DFT results

Within LDA (VWN), NiAs-type CrSe (remark: not the ground state) is found to have a net moment of 1.9 μB/atom.